First-principles data

| Crystal | Symmetry | Case | Theory | Remark | Isotropic hyperfine parameter a for zirconium-91 [MHz] |
|---|---|---|---|---|---|
| monoclinic ZrO<sub>2</sub> | P2<sub>1</sub>/c | Nb<sub>Zr</sub>–Sc<sub>Zr</sub> complex, charge -1, spin 1/2, about C1 symmetry, nucleus: Zr with 7 O at 2.04 to 2.29 Å, 3.41 Å from the atom with the most spin | DD-PBE0 on HSE06 geometries | hardly checked against measurements for such a metal; the isotropic part is numerically unsure by about 3 MHz; the isotropic part lacks core polarization | -14.7 |
| ordered Hf<sub>0.5</sub>Zr<sub>0.5</sub>O<sub>2</sub> | Pc | point defect Sc<sub>Hf</sub>, polar orthorhombic phase, Hf and Zr in alternate (001) planes, charge 0, spin 1/2, about C1 symmetry, nucleus: Zr with 7 O at 2.02 to 2.27 Å, 2.27 Å from the atom with the most spin | r2SCAN on HSE06 geometries | a lower, rearranged state exists; the isotropic part is numerically unsure by about 3 MHz; the isotropic part lacks core polarization; in a test radical the isotropic part was over 25% off the all-electron value | 7.32 |